1. Ti6Sn2N in P-3m1, (02-21) surface: r²SCAN work function φ 3.99 eV
2. La5In2 intermetallic in C2/c, (201) face: r²SCAN work function φ 3.22 eV
3. MnGa2 intermetallic in P4/mmm, (100) face: r²SCAN work function φ 4.20 eV
4. zirconium oxide (Zr3O) in R-3c, (11-26) face: r²SCAN work function φ 3.24 eV
5. TbAl4 intermetallic in Imma, (100) face: r²SCAN work function φ 3.99 eV
6. (111) L12 YPt3 surface in Pm-3m: r²SCAN work function φ 4.34 eV
7. Pt5In2 in Cccm, (130) surface: r²SCAN work function φ 4.97 eV
8. Ca2PbGe2 in P4/mbm, (100) surface: r²SCAN work function φ 3.04 eV
9. MnCo2Ga3 intermetallic in P4/mmm, (103) face: r²SCAN work function φ 4.65 eV
10. ScGeTe4 in Cmc21, (010) surface: r2SCAN+rVV10 work function φ 5.10 eV
11. (121) D1a WNi4 surface, non-spin-polarized: r²SCAN work function φ 5.12 eV
12. CdC6H6O6N2·5H2O in C2/c, (001) surface: r2SCAN+rVV10 work function φ 5.11 eV
13. La5CuAg4 intermetallic in P4/mmm, (105) face: r²SCAN work function φ 3.01 eV
14. (10-14) Zr2CO surface in R-3m: r²SCAN work function φ 2.15 eV
15. Lu2Cu2Sn intermetallic in P4/mbm, (310) face: r²SCAN work function φ 3.91 eV
16. CaAl2Si2 in P-3m1, (0001) surface: r²SCAN work function φ 4.35 eV
17. rhombohedral Sb in R-3m, (01-15) surface: r²SCAN work function φ 4.49 eV; vs observed: Sb (R-3m): work function 4.7 eV
18. Zr2PtSi2 in C2/m, (10-1) surface: r²SCAN work function φ 3.86 eV
19. yttrium hafnium nitride (Y5HfN6) in C2/m, (10-1) face: r2SCAN+rVV10 work function φ 1.90 eV
20. zirconium tantalum boride (ZrTa2B4) in Immm, (001) face: r²SCAN work function φ 4.03 eV
21. Mn5Fe5Ga2 in C2/m, (31-3) surface: r²SCAN work function φ 4.54 eV
22. Hf5CSb3 in P63/mcm, (11-22) surface: r²SCAN work function φ 3.86 eV
23. Fe2Si in P-3m1, (01-12) surface: r²SCAN work function φ 4.70 eV
24. (0001) Hf2PSe2 surface in R-3m: optB86b-vdW work function φ 5.29 eV